Computed values

- NaZnAuS2 (Pccm): r2SCAN+rVV10 E_f -0.75 eV per atom
- Cs2CuInCl6 (P4/mmm): r2SCAN+rVV10 E_f -1.69 eV per atom
- Sr5Mn2O9 (No. 8): r2SCAN+U E_f -2.68 eV per atom
- Zr3TiNi2 (Fmm2): r²SCAN E_f -0.27 eV per atom